First-principles data

| compound | symmetry | case | theory | energy relative to the unstrained structure [meV atom⁻¹] | avg. in-plane stress (+ = tension) [GPa] |
|---|---|---|---|---|---|
| Al5P2As3 | R3m | -0.5% biaxial strain in the (0001) plane | PET-OMat-S (machine-learned potential) | 0.607 | -0.848 |